Simulation summary

- trigonal MgZrTeO6 in P312, No. 149, under biaxial strain of +3% in the (11-20) plane: PET-MAD-S 1.6+D3(BJ) (machine-learned potential) (remark: without LO-TO splitting) top zone-centre optical mode 671 cm^-1